At the r2SCAN level, Gd on Ge's site in zinc-blende GeSi (F-43m) shows a distance from the Gd atom to its nearest neighbour, Si (charge +1) of 2.71 Å, a displacement of the Gd atom from the lattice site (charge +1) of 1.15 Å, a distance from the Gd atom to its nearest neighbour, Si (charge 0) of 2.72 Å, a displacement of the Gd atom from the lattice site (charge 0) of 1.10 Å, a distance from the Gd atom to its nearest neighbour, Si (charge -1) of 2.73 Å and a displacement of the Gd atom from the lattice site (charge -1) of 1.08 Å.

At the DD-RSH-CAM level, the Gd_C defect in 4H-silicon carbide (at the 2a Wyckoff position with 4 Si nearest neighbours, average distance 1.89 Å) shows a distance from the Gd atom to its nearest neighbour, Si (charge +2) of 2.37 Å, a displacement of the Gd atom from the lattice site (charge +2) of 0.96 Å, a distance from the Gd atom to its nearest neighbour, Si (charge +1) of 2.36 Å, a displacement of the Gd atom from the lattice site (charge +1) of 0.93 Å, a distance from the Gd atom to its nearest neighbour, C (charge -1) of 2.45 Å and a displacement of the Gd atom from the lattice site (charge -1) of 0.91 Å.